TiN (space group Fm-3m), in biaxial tension in (110), equal strains in the plane, free along its normal by r2SCAN meta-GGA (remark: run without spin, though a magnetic state lies lower at the highest stress; past the first instability in r2SCAN) => Ti-N bond length (most elongated bond) under a biaxial strain of 8% 2.285 angstrom
a-InGaZnO (In:Ga:Zn = 3:2:1), In atom (neighbours O at 2.10, 2.13, 2.14 and 2.34 Å; H at 1.77 Å; nearest metal Zn at 2.93 Å; 1.77 Å from the defect) at an O vacancy holding one H (charge -1; as H on metal; the missing O was bonded to 2 In, 1 Ga and 1 Zn; nearest metals Ga at 1.6 Å, In at 2.1 Å, In at 2.2 Å, Zn at 2.9 Å and Zn at 3.0 Å) by r²SCAN ΔSCF (remark: not checked against measurements; a learned potential made the glass; it may ionize in a larger cell; metals trap two of the electrons, and in HSE06 such forms are almost never as stable as charge +1; without the cell's charged background, about 0.2 eV higher per unit of positive charge) => In 3d chemical shift in binding energy, referenced to the average of all In sites in the defect-free film -0.37 eV
perovskite CaTiO3 with 1 Zn for Ca in 8 formula units, stress-free, space group Pm, pseudocubic axes a ≤ b ≤ c by DFT-LDA (remark: not checked against measurements) => lattice parameter along the a axis 3.747 angstrom, lattice parameter b 3.756 angstrom, lattice parameter c 3.791 angstrom, formula-unit volume 53.34 Å3
1L-ZrS2 on polar 1L-CuGaP2Se6, polar layer strained into a √3×√3 on 1×1 coincidence cell at 30° rotation, its side without copper facing ZrS2 and its dipole pointing the opposite way by optB86b-vdW (remark: not checked against measurements) => computed band-gap energy 0.47 eV
dicopper oxide (Cu2O) (space group Pn-3m, #224), point defect N_O, μ_tot(q = +1) = 2 μB, μ_tot(q = 0) = 1 μB by HISS (remark: this method missed its lab check) => (+/0) level relative to the valence band maximum 0.06 eV, (+/0) level's depth below the conduction band minimum 2.80 eV
polar orthorhombic Hf0.5Zr0.5O2 (space group Pca2_1) with 12.5% of the cations replaced by Gd and 6.25% of the anions replaced by F, zero external stress, one special quasi-random Hf14Zr14Gd4O60F4 cell, domain-wall-free switching with interchange of the spacer and polar layers by DFT (PBEsol) (remark: not checked against measurements) => transition-state energy for polarization switching, relative to the initial polar state 75.6 meV per formula unit, energy of the switched state referenced to the as-built state, dopants staying on the same sites 56.8 meV per formula unit, spontaneous polarisation along c, taken as half the switched charge 48.3 μC/cm2
4H-silicon carbide (space group P63mc, #186), C-on-Si antisite defect complexed with vanadium at the Si position, 4H polytype, charge -1, spin 1, on the quasi-cubic site of Si and the quasi-cubic site of Si, about C1 symmetry, nucleus: V with 4 C at 2.01 to 2.05 Å, part of the defect and with the most spin by PBEsol on HSE06 geometries (remark: not checked against measurements) => ⁵¹V quadrupolar coupling constant -2.48 MHz
tetragonal barium titanium oxide, point defect Ir_Ti by r²SCAN with HSE06 band edges (remark: the perfect host is probably unstable at 0 K; spin-orbit coupling matters here, and is left out; less sure for a partly filled d or f shell; the host's gap is unsure) => (3+/2+) level relative to the valence band maximum 0.64 eV, (3+/2+) level's depth below the conduction band minimum 2.66 eV
uncoated hexagonal La2O3 (0001), ordered monolayer of the amine C6H7N (R-NH2 → RNH2*, R = phenyl), packing density 4.99 molecules/nm², 2 per supercell by rev-vdW-DF2 (remark: this kind of calculation missed its lab check) => z_max(molecules) − z_max(uncoated surface), excluding H atoms 5.9 angstrom
Mn in place of Ti paired with a vacancy of O at the head-to-tail 90° domain wall on (101) in tetragonal PbTiO3, charge 0, defect coordinates (0.5, 0.5, 0.5) and (0.5, 0.5, 0) referred to the non-polar parent unit cell, 1 defect / 89 Å² of wall by HSE06 on r²SCAN+rVV10 geometries (remark: not checked against measurements) => defect–wall interaction energy, with attraction counted as positive 0.354 eV, unsigned energy difference of the defect between the two domains 0.051 eV
an Al vacancy near the interface of Al2O3 on Al0.25Ga0.75N(0001), 6.0 Å into the Al0.25Ga0.75N from interface 1, the Ga face, (0001), of Al0.25Ga0.75N against Al2O3, at a site bonded to 4 N by HSE06 hybrid DFT (remark: one site in one model) => net spin magnetic moment in charge state -1 2 μB, shortest N-N distance across the vacancy in charge state -1 3.41 angstrom, Hirshfeld spin moment of the N atom carrying the most spin, charge state -1 0.74 μB
additional B atom in a-Ti42Si8N50, in the deepest energy well of each simulation box, averaged over boxes by r2SCAN meta-GGA (remark: a most stable site has a host atom moved to another place, and a lower one may have been missed; a learned potential made the glass) => nearest-neighbour distance of B 1.61 angstrom, CN of B 6